Simulation summary

PBEsol gives monoclinic Ni₂GeSi in P2₁ (-0.5% biaxial strain in the (001) plane) a density of states within about 0.2 eV of the Fermi level of 0.359 states/eV per atom, an energy relative to the unstrained cell of 0.328 meV/atom and a mean in-plane stress, positive in tension of -0.806 GPa.
LDA (VWN) predicts that HfNiSi2 in Pmn21 (+1.5% biaxial strain in the (001) plane) has a density of states within about 0.2 eV of the Fermi level of 0.296 states/eV per atom.